We ran DFT-HSE06 on an In-for-Mg substitution (In_Mg) in GeMg₂N₄Sn (space group #31) (1 in 8) and found that its calculated widest gap in the density of states around E_F is 2.232 eV and its calculated E_gap (HOMO-LUMO) is 0.000 eV.
We ran revTPSS on a Ta-for-Rh substitution (Ta_Rh) in B2 InRh (12.5% Ta) and found that its electronic density of states near the Fermi level (within about 0.4 eV) is 0.622 states/eV per atom.
When a neutral native O interstitial (Oᵢ) in Ba₂MgO₆Sb (space group #225) (30-atom cell, from the pure elements) is calculated with DFT-r2SCAN, the formation energy is 1.5 eV.
When a Cu-for-Mn substitution (Cu_Mn) in orthorhombic Al₆Mn (1 in 4) is calculated with DFT-r2SCAN, the unit-cell parameter a is 7.434 angstrom, the cell length b is 6.478 angstrom, the unit cell dimension c is 8.745 angstrom, the average distance from the dopant site to its 10 nearest neighbors is 2.595 angstrom and the atomic volume change ΔΩ/Ω_0 is 0.662 %.